| Crystal | Symmetry | Functional | Remark | top zone-centre optical mode [cm-1] |
|---|---|---|---|---|
| YRh4P3 | P4/mmm | PET-MAD-S 1.6 (machine-learned potential) | without LO-TO splitting | 380 |
| IrCu5 | R32 | PBEsol | without LO-TO splitting | 255 |